First-principles data

HfN2OZr in I4mm, no. 107, same cell size and shape as HfTiN2O by B3PW91 -> calculated smallest direct gap 3.471 eV